First-principles data

intermetallic SrAu2Cu in #166, Ni_Cu, 1 of 8 replaced by r²SCAN -> substitution energy 0.43 eV
AgAl6 in R-3m by PET-MAD-S 1.6 (machine-learned potential) -> elastic constant C44 35.52 GPa, Poisson's ratio (Hill average) 0.322, longitudinal speed of sound in a polycrystal 5.886 km/s, transverse speed of sound in a polycrystal 3.017 km/s, elastic Debye temperature 398.3 K
In2AlPAs2 in #119, (100) face, film thickness 8.3 Å by HSE -> calculated band gap 1.81 eV
WIr in P4/mmm, (110) surface, 11.7 Å film by GAM -> surface energy 3.89 J/m2
intermetallic ZrVMn4 in #216, v_Mn^0, supercell size: 24 atoms by r²SCAN (remark: doubtful) -> density of states within about 0.4 eV of the Fermi level 0.911 states/eV per atom, spin polarisation near the Fermi level -3.88 %, net spin moment of the cell 23.19 μB, largest spin moment on one atom 3.087 μB
TiNb3C2As2 in P3m1, Ag substituting for Ti, 1 in 4 by GGA-PBEsol -> density of states within about 0.4 eV of the Fermi level 0.334 states/eV per atom
LaCuS2 in Pnma, (100) surface, 21.5 Å film by vdW-DF-C09 -> calculated smallest direct gap 1.768 eV
Y2RuNi in Fm-3m by HSE -> calculated band gap 0.00 eV